{"compound": "α-quartz silicon dioxide", "space_group": "No. 154", "system": "Sn–F complex (Sn_Si–F_i), charge 0, spin 1/2, about C1 symmetry, nucleus: Si with 4 O at 1.60 to 1.62 Å, 3.81 Å from the atom with the most spin", "method": "PBEsol on HSE06 geometries", "remark": "HSE06, which gave the structure, may spread the hole too far; the isotropic part lacks core polarization", "isotropic ²⁹Si hyperfine coupling a [MHz]": 0.53, "axial ²⁹Si hyperfine coupling b (A∥ = a + 2b) [MHz]": -0.41}
{"compound": "diamond cubic Si", "space_group": "Fd-3m", "system": "Sb on Si's site next to interstitial N, charge +1, spin 1/2, about Cs symmetry, nucleus: Si with 4 Si at 2.34 to 2.36 Å, 5.7 Å from the atom with the most spin, mean of 2 alike", "method": "PBEsol on HSE06 geometries", "remark": "sensitive to the k-mesh; the isotropic part lacks core polarization", "isotropic ²⁹Si hyperfine coupling a [MHz]": -9.67, "axial ²⁹Si hyperfine coupling b (A∥ = a + 2b) [MHz]": -1.03}
{"compound": "4H-carborundum", "space_group": "No. 186", "system": "vacancy–H complex (V_Si–H_i), 4H polytype, charge -2, spin 1/2, on the quasi-cubic site of Si, about C1 symmetry, nucleus: Si with 4 C at 1.83 to 1.90 Å, 1.83 Å from the atom with the most spin, the higher in isotropic coupling's size of 2 such", "method": "DD-PBE0 on HSE06 geometries", "remark": "the isotropic part lacks core polarization", "isotropic ²⁹Si hyperfine coupling a [MHz]": 29.4, "axial ²⁹Si hyperfine coupling b (A∥ = a + 2b) [MHz]": 0.48}
{"compound": "beta-trisilicon tetranitride", "system": "substitutional Pt impurity at the Si site (Pt_Si), charge +1, spin 1/2, about Cs symmetry, nucleus: Si with 4 N at 1.71 to 1.74 Å, 3.15 Å from the atom with the most spin", "method": "HSE06", "remark": "the isotropic part lacks core polarization", "isotropic ²⁹Si hyperfine coupling a [MHz]": -5.99, "axial ²⁹Si hyperfine coupling b (A∥ = a + 2b) [MHz]": -1.60}
{"compound": "sinoite (disilicon dinitride oxide)", "system": "substitutional B impurity at the Si site (B_Si), charge 0, spin 1/2, about C1 symmetry, nucleus: Si with 1 O at 1.61 Å and 3 N at 1.69 to 1.81 Å, 1.81 Å from the atom with the most spin, mean of 2 alike", "method": "HSE06", "remark": "the isotropic part lacks core polarization", "isotropic ²⁹Si hyperfine coupling a [MHz]": 26.9, "axial ²⁹Si hyperfine coupling b (A∥ = a + 2b) [MHz]": 0.28}